First-principles data

Within PET-MAD, on structures that it relaxed and DFT didn't, the (112) surface of LaIr2SiAs in P4/nmm (remark: on (112), nearest to Ir and Si) is found to have a dissociative adsorption barrier of gas-phase N₂ (MLIP, on MLIP-relaxed structures) of 2.08 eV, an activation energy for N₂* dissociation (ML potential energies and geometries) of 2.60 eV, a transition-state energy ETS for dissociative adsorption of N₂ (ML force field for both relaxation and energies) of 2.08 eV and a dissociative adsorption energy of N₂ with fragments on neighboring sites, relaxed and evaluated with a machine-learned potential of 0.41 eV.